Simulation summary

Crystal; Symmetry; System; Method; Result
Ta6CoSn2; P31m; Pb substituting for Sn, 1 in 6; r2SCAN+SOC; N(E) within ~0.4 eV of E_F 0.581 states/eV per atom
C40 TaGe2; P6422; (0001) surface, 4.5 Å film; PET-OMat-S (machine-learned potential); surface energy per unit area 1.5 J m⁻²